DFT results

HgPb2Br4(110) (C2/m), 8.4 Å thick film; DFT-PBEsol; EA 3.45 eV
InGa2BAs4(010) (Cm), 5.9 Å thick film; DFT-r2SCAN; EA 4.91 eV